{"formula": "orthorhombic Y2Pd2Sn", "sg": "Immm", "xc": "DFT (r2SCAN)", "shortest Pd–Pd distance [angstrom]": 2.65, "distance between the nearest palladium and tin atoms [angstrom]": 2.79, "distance between the nearest yttrium and palladium atoms [angstrom]": 2.92}
{"formula": "cubic Cu4AgAu", "sg": "F-43m", "xc": "DFT (r2SCAN)", "shortest Cu–Cu distance [angstrom]": 2.43, "distance between the nearest copper and silver atoms [angstrom]": 2.85, "distance between the nearest copper and gold atoms [angstrom]": 2.85}